formula & symmetry & system & theory & volume [Å³ per atom] \\
\hline
WMoO6 & Pm & -2% biaxial strain in the (001) plane & rev-vdW-DF2 & 12.6 \\
TaNbO5 & Pm & at 8 GPa & PET-MAD-S 1.6+D3(BJ) (machine-learned potential) & 12.4 \\
PtAl$_4$ & Ccce, orthorhombic & - & LDA & 17.1 \\
HfZr2N3 & Cm & +1.2% uniaxial strain along [001] & PET-OMAD-S (machine-learned potential) & 11.7 \\
WMoN2 & Imm2 & -0.5% uniaxial strain along [100] & SevenNet-l3i5 (machine-learned potential) & 10.2 \\
SiGe & P$\bar{6}$m2, hexagonal & [11$\bar{2}$0] axis strained uniaxially by -1% & PBEsol & 21.1 \\
Al2Ga4P3As3 & P1 & -3% uniaxial strain along [010] & GFN1-xTB (tight binding) & 22.2 \\
MgZnTe$_2$ & P3m1, trigonal & - & PBE+D3(BJ) & 30.4 \\
WRu$_2$ & Fd$\bar{3}$m, cubic & - & PBE & 14.9 \\
RhCo$_4$Al$_7$ & Pmmm, orthorhombic & - & PBE & 14.9 \\
RuNi$_3$Sn$_4$ & R3, rhombohedral & - & PET-OMat-S (machine-learned potential) & 16.7 \\
ScIn$_2$Al$_2$N$_5$ & R3m, rhombohedral & - & MS2 & 13.3 \\